First-principles data

At the HSE level, CoNiCu8 [P2/m, #10] shows a calculated band gap of 0.00 eV.

According to r²SCAN, NaLaHfO4 [P4/nmm, #129] has a mean atomic volume of 14.9 Å^3/atom.